Calculated properties

- Ga-Zn-O in the amorphous phase (Ga:Zn at. ratio 5:1), O atom (bonded to 3 Ga; 2.78 Å from the defect) at an O vacancy (charge 0; the missing O was bonded to 3 Ga; nearest metals Ga at 1.5 Å, Ga at 1.8 Å, Ga at 2.4 Å, Zn at 3.2 Å and Ga at 3.5 Å): LAK on r2SCAN geometries (remark: such values missed their lab check; a learned potential made the glass) oxygen-17 quadrupolar coupling C_Q 5.59 MHz
- amorphous In-Ga-Zn oxide (In:Ga:Zn = 2:3:1), O atom (bonded to 1 In, 1 Ga and 1 Zn; 2.59 Å from the defect) at an O vacancy (charge 0; the missing O was bonded to 2 In and 2 Ga; nearest metals Ga at 1.6 Å, In at 2.0 Å, In at 2.2 Å, Ga at 2.2 Å and Zn at 3.5 Å): HSE06 on r2SCAN geometries (remark: such values missed their lab check; a learned potential made the glass) oxygen-17 quadrupolar coupling C_Q 2.74 MHz
- Ga-Zn-O in the amorphous phase (Ga:Zn at. ratio 1:1), O atom (bonded to 2 Ga and 1 Zn at 1.81 to 1.89 Å), defect-free, quenched sample 3: HSE06 on r2SCAN geometries (remark: such values missed their lab check; a learned potential made the glass) oxygen-17 quadrupolar coupling C_Q 5.40 MHz
- In-Ga-O in the amorphous phase (In:Ga at. ratio 1:1), O atom (bonded to 1 In and 2 Ga at 1.88 to 2.26 Å) (the lower in coupling of 2 such), defect-free, quenched sample 5: HSE06 on r2SCAN geometries (remark: such values missed their lab check; a learned potential made the glass) oxygen-17 quadrupolar coupling C_Q 3.20 MHz
- Ga-Zn-O in the amorphous phase (Ga:Zn at. ratio 1:2), O atom (bonded to 4 Zn; 3.20 Å from the defect) at interstitial H (charge +1; as a hydroxyl; nearest metals Zn at 2.4 Å, Ga at 2.4 Å, Zn at 2.5 Å, Zn at 2.7 Å and Ga at 2.9 Å): HSE06 on r2SCAN geometries (remark: such values missed their lab check; a learned potential made the glass) oxygen-17 quadrupolar coupling C_Q 2.43 MHz
- In-Ga-Zn oxide (amorphous, 3:2:1 metal atomic ratio), O atom (bonded to 1 In, 1 Ga and 1 Zn at 1.82 to 2.14 Å) (the lower in coupling of 2 such), defect-free, quenched sample 6: HSE06 on r2SCAN geometries (remark: such values missed their lab check; a learned potential made the glass) oxygen-17 quadrupolar coupling C_Q 4.68 MHz
- In-Zn-O in the amorphous phase (In:Zn at. ratio 2:1), O atom (bonded to 4 In; 3.00 Å from the defect) at an O vacancy with one H 3.7 Å away (charge -1; as H on metal; the missing O was bonded to 1 In and 2 Zn; the metals nearest to the vacant site are Zn at 1.7 Å, In at 1.8 Å, Zn at 1.8 Å, Zn at 3.0 Å and In at 3.4 Å): r²SCAN (remark: such values missed their lab check; a learned potential made the glass; it may ionize in a larger cell; metals trap two of the electrons, and in HSE06 such forms are almost never as stable as charge +1) oxygen-17 quadrupolar coupling C_Q -2.05 MHz, asymmetry parameter of the nuclear quadrupole interaction 0.84
- In-Ga-Zn oxide (amorphous, 1:1:2 metal atomic ratio), O atom (bonded to 2 In and 1 Ga at 1.86 to 2.09 Å), defect-free, quenched sample 8: HSE06 on r2SCAN geometries (remark: such values missed their lab check; a learned potential made the glass) oxygen-17 quadrupolar coupling C_Q 5.78 MHz
- InGaZnO4 (amorphous, low density, 4.75 g/cm³), O atom (bonded to 1 In, 1 Ga and 1 Zn; 2.98 Å from the defect) at an O vacancy (charge +2; the missing O was bonded to 2 In and 1 Ga; nearest metals Ga at 2.1 Å, In at 2.3 Å, In at 3.2 Å, In at 3.2 Å and Zn at 4.0 Å): HSE06 on r2SCAN geometries (remark: such values missed their lab check; a learned potential made the glass; includes a lasting rearrangement of the glass) oxygen-17 quadrupolar coupling C_Q 5.87 MHz
- amorphous Ga-Zn oxide (Ga:Zn = 2:1), O atom (bonded to 2 Ga and 2 Zn at 1.88 to 2.16 Å), defect-free, quenched sample 5: HSE06 on r2SCAN geometries (remark: such values missed their lab check; a learned potential made the glass) oxygen-17 quadrupolar coupling C_Q 3.70 MHz
- In-Ga-Zn oxide (amorphous, 1:4:1 metal atomic ratio), O atom (bonded to 1 In and 2 Ga at 1.81 to 2.04 Å), defect-free, quenched sample 5: r²SCAN (remark: such values missed their lab check; a learned potential made the glass) oxygen-17 quadrupolar coupling C_Q 4.33 MHz, asymmetry parameter of the nuclear quadrupole interaction 0.30
- In-Ga-O in the amorphous phase (In:Ga at. ratio 1:5), O atom (neighbours Ga at 1.85 Å (which has 4 O), Ga at 1.87 Å (3 O), Ga at 1.92 Å (4 O); 2.62 Å from the defect) at an O vacancy holding two H (charge 0; as two H on metals; the missing O was bonded to 3 Ga; nearest metals Ga at 1.9 Å, Ga at 2.0 Å, Ga at 2.1 Å, Ga at 3.7 Å and Ga at 3.9 Å): r²SCAN (remark: such values missed their lab check; a learned potential made the glass) oxygen-17 quadrupolar coupling C_Q 5.48 MHz, asymmetry parameter of the nuclear quadrupole interaction 0.25
- In-Zn-O in the amorphous phase (In:Zn at. ratio 1:5), O atom (bonded to 2 In and 2 Zn; 3.81 Å from the defect) at an O vacancy holding one H (charge +1; as H on metal; the missing O was bonded to 1 In and 3 Zn; nearest metals Zn at 2.1 Å, Zn at 2.2 Å, Zn at 2.4 Å, In at 2.4 Å and Zn at 3.1 Å): r²SCAN (remark: such values missed their lab check; a learned potential made the glass; the sign means little, as η is near 1) oxygen-17 quadrupolar coupling C_Q -2.21 MHz, asymmetry parameter of the nuclear quadrupole interaction 0.93
- In-Ga-Zn oxide (amorphous, 1:3:2 metal atomic ratio), O atom (bonded to 1 Ga and 2 Zn; 2.89 Å from the defect) at interstitial H (charge +1; as a hydroxyl; nearest metals Zn at 2.3 Å, Ga at 2.3 Å, Zn at 2.8 Å, Ga at 2.9 Å and Ga at 3.0 Å): LAK on r2SCAN geometries (remark: such values missed their lab check; a learned potential made the glass; includes a lasting rearrangement of the glass) oxygen-17 quadrupolar coupling C_Q -2.64 MHz
- amorphous In-Ga-Zn oxide (In:Ga:Zn = 1:2:1), O atom (bonded to 1 In and 2 Ga; 3.04 Å from the defect) at interstitial H (charge -1; as H on metal; nearest metals Ga at 1.7 Å, In at 2.1 Å, Zn at 3.5 Å, Ga at 3.6 Å and Ga at 3.8 Å): LAK on r2SCAN geometries (remark: such values missed their lab check; a learned potential made the glass; usually not the lowest form at this charge; includes a lasting rearrangement of the glass) oxygen-17 quadrupolar coupling C_Q -3.50 MHz
- In-Ga-O in the amorphous phase (In:Ga at. ratio 2:1), O atom (bonded to 3 In and 1 Ga; 3.21 Å from the defect) at interstitial H (charge +1; as a hydroxyl; nearest metals In at 2.5 Å, In at 2.6 Å, In at 2.8 Å, Ga at 2.8 Å and In at 3.1 Å): HSE06 on r2SCAN geometries (remark: such values missed their lab check; a learned potential made the glass) oxygen-17 quadrupolar coupling C_Q 2.04 MHz
- amorphous In-Zn oxide (In:Zn = 1:3), O atom (bonded to 1 In and 3 Zn; 2.90 Å from the defect) at an O vacancy (charge +2; the missing O was bonded to 1 In and 3 Zn; nearest metals Zn at 2.4 Å, In at 2.4 Å, Zn at 2.5 Å, Zn at 2.7 Å and Zn at 2.9 Å): HSE06 on r2SCAN geometries (remark: such values missed their lab check; a learned potential made the glass) oxygen-17 quadrupolar coupling C_Q 3.42 MHz
- In-Zn-O in the amorphous phase (In:Zn at. ratio 1:1), O atom (bonded to 3 In and 1 Zn; 2.98 Å from the defect) at an O vacancy holding two H (charge 0; as two H on metals; the missing O was bonded to 3 In; nearest metals In at 1.9 Å, In at 2.3 Å, In at 2.4 Å, Zn at 3.2 Å and Zn at 3.3 Å): LAK on r2SCAN geometries (remark: such values missed their lab check; a learned potential made the glass; includes a lasting rearrangement of the glass) oxygen-17 quadrupolar coupling C_Q -2.32 MHz
- In-Ga-O in the amorphous phase (In:Ga at. ratio 3:1), O atom (bonded to 3 In; 2.82 Å from the defect) at an O vacancy (charge 0; the missing O was bonded to 4 In; nearest metals In at 1.8 Å, In at 2.0 Å, In at 2.4 Å, In at 2.6 Å and In at 3.3 Å): LAK on r2SCAN geometries (remark: such values missed their lab check; a learned potential made the glass; it may ionize in a larger cell) oxygen-17 quadrupolar coupling C_Q 4.85 MHz
- In-Ga-O in the amorphous phase (In:Ga at. ratio 1:2), O atom (bonded to 2 In and 2 Ga at 1.87 to 2.33 Å), defect-free, quenched sample 4: HSE06 on r2SCAN geometries (remark: such values missed their lab check; a learned potential made the glass) oxygen-17 quadrupolar coupling C_Q -1.81 MHz
- In-Zn-O in the amorphous phase (In:Zn at. ratio 1:2), O atom (bonded to 3 In and 1 Zn; 2.95 Å from the defect) at an O vacancy (charge 0; the missing O was bonded to 2 In and 2 Zn; nearest metals In at 1.8 Å, Zn at 1.8 Å, Zn at 2.5 Å, In at 2.7 Å and Zn at 3.1 Å): r²SCAN (remark: such values missed their lab check; a learned potential made the glass) oxygen-17 quadrupolar coupling C_Q -1.74 MHz, asymmetry parameter of the nuclear quadrupole interaction 0.82
- Ga-Zn-O in the amorphous phase (Ga:Zn at. ratio 1:5), O atom (bonded to 4 Zn; 3.24 Å from the defect) at interstitial H (charge -1; as H on metal; nearest metals Zn at 1.6 Å, Zn at 1.8 Å, Zn at 3.0 Å, Zn at 3.0 Å and Zn at 3.2 Å): LAK on r2SCAN geometries (remark: such values missed their lab check; a learned potential made the glass; usually not the lowest form at this charge) oxygen-17 quadrupolar coupling C_Q -2.22 MHz
- In-Ga-Zn oxide (amorphous, 1:1:4 metal atomic ratio), O atom (bonded to 2 Ga and 2 Zn at 1.84 to 2.25 Å), defect-free, quenched sample 6: r²SCAN (remark: such values missed their lab check; a learned potential made the glass) oxygen-17 quadrupolar coupling C_Q -3.85 MHz, asymmetry parameter of the nuclear quadrupole interaction 0.67
- In-Ga-Zn oxide (amorphous, 2:1:3 metal atomic ratio), O atom (bonded to 1 In and 3 Zn at 1.95 to 2.24 Å), defect-free, quenched sample 7: HSE06 on r2SCAN geometries (remark: such values missed their lab check; a learned potential made the glass) oxygen-17 quadrupolar coupling C_Q -2.08 MHz